formula, space group, theory, remark, hole effective mass (harmonic mean over directions) [m0]
monoclinic NaLiScSbS₄, "P2/m, No. 10", BLYP, doubtful, 0.369